crystal & space group & functional & result \\
\hline
Bi$_2$Ga$_2$Au$_3$ & No. 12 & DFT-r2SCAN & bulk elastic modulus 58 GPa \\
NiAsS & No. 14 & DFT-r2SCAN & magnitude of the As quadrupole coupling constant 148 MHz; highest As NQR frequency 75.6 MHz; main component V$_{zz}$ of the EFG tensor at S 7.69 ×10²¹ V/m²; asymmetry parameter of the electric field gradient at S 0.49; magnitude of the S quadrupole coupling constant 12.9 MHz; highest S NQR frequency 6.70 MHz \\
CuFrS$_{4}$Sm$_{2}$ & No. 63 & r²SCAN+rVV10 & a-axis hole effective mass 1.2 m₀; hole effective mass along the c axis 3.1 m₀; hole mass along the b-axis 4.7 m₀ \\
C16H12N2O8Zn & Fdd2 & r²SCAN+rVV10 & main component V$_{zz}$ of the EFG tensor at N -1.84 ×10²¹ V/m²; asymmetry parameter of the electric field gradient at N 0.42; magnitude of the N quadrupole coupling constant 0.910 MHz; highest N NQR frequency 0.778 MHz; main component V$_{zz}$ of the EFG tensor at Zn 1.59 ×10²¹ V/m²; asymmetry parameter of the electric field gradient at Zn 0.33 \\